First-principles data

Q: What does r²SCAN ΔSCF on HSE06 geometries give for an O atom (bonded to 1 Si at 1.61 Å and 1 Ti at 1.88 Å with an angle of 140°; bonded to the added Ti; 0.2 Å into the amorphous SiO2 from the interface) at Ti on Hf's site (charge -1; spin moment 1 μB; at the interface) in a stack of amorphous HfO2 on amorphous SiO2 (remark: atoms' shifts narrowly missed their lab check; one small model of the interface; the mean of any spin-split line; includes a wider rearrangement of the stack; includes this model's interface dipole)?
A: The core-level O 1s binding-energy shift (relative to the mean line inside the amorphous HfO2 without the defect) is 0.54 eV.

Task: estimate the r²SCAN on r²SCAN+rVV10 geometries result for the reaction Si-CH3 + HCl → Si-Cl + CH4 of one molecule with one Si-CH3 bond in OSG (SiCOH) with two methyl groups per three Si atoms (modeled as Si27C18O45H54) (single site chosen for a low-energy product: bond length 1.85 Å, Si under attack with 3 O and 1 C neighbors, departing C with 3 H and 1 Si neighbors and angles to the bond of 111°, 111° and 111°) (remark: the same calculation in r2SCAN+rVV10 missed its lab check on reaction energies; the glass is a bond-switching model).
Answer: reaction energy (from the free gas and the empty glass, with the by-product removed to the gas, negative if favourable) -1.15 eV

Task: estimate the ωB97M-V/SMD//B3LYP-D4 result for the aqueous oxidation of the Si-Si bond of SiH-Si under the dimer of a nine-atom cage cut from Si(100) and capped with H (a cluster model of silicon) by peracetic acid (microsolvated by 3 additional waters, 1 mol/L etchant, concerted oxidation) (remark: this method missed its lab check).
Answer: Gibbs energy of the reactant complex relative to the separated reactants (25 °C) 21.2 kJ/mol, Gibbs energy of the transition state relative to the separated reactants (2 Si-O bonds form, Si-Si breaks, O-O breaks and 4 H transfers, 25 °C) 112.8 kJ/mol and Gibbs energy of the product complex relative to the separated reactants (25 °C) -455.3 kJ/mol

Task: estimate the CCSD(T)//ωB97X-D3(BJ) result for the formation of the W(O)H⁺/O⁻ ion pair in electron collisions with free WO2H molecules (remark: not checked against measurements; some of this molecule's thresholds have a large triples correction).
Answer: thermochemical threshold energy at 0 K 13.79 eV